r²SCAN+rVV10 predicts that ZnSnP2 (110) (I-42d) grown on SiGe (110) (F-43m) has a dipole-induced energy shift at the interface of -0.10 eV.

r²SCAN+rVV10 predicts that MgAg (110) (Pm-3m) grown on SrAl4O7 (001) (C2/c) has a dipole-induced potential shift at the interface of -0.36 eV.

r²SCAN+rVV10 gives Bi2Te2Se (0001) (R-3m) grown on Li3N (10-10) (P6/mmm) a dipole-induced potential shift at the interface of 1.83 eV.

r²SCAN+rVV10 gives ZnGa2O4 (110) (Fd-3m) grown on GdScO3 (001) (Pnma) a dipole-induced potential shift at the interface of 1.49 eV.

r²SCAN+rVV10 gives ZnSiAs2 (110) (I-42d) grown on SiGe (110) (F-43m) a dipole-induced energy shift at the interface of -0.18 eV.

r²SCAN+rVV10 predicts that TaAs (101) (I41md) grown on Y3Al5O12 (110) (Ia-3d) has a dipole-induced potential shift at the interface of 1.25 eV.

r²SCAN+rVV10 gives the 2D heterostructure GeI2/BiTeBr an interface dipole (ID) of -0.036 eV.

r²SCAN+rVV10 predicts that MgAg (100) (Pm-3m) grown on GeO2 (10-11) (P3121) has a dipole-induced potential shift at the interface of -0.85 eV.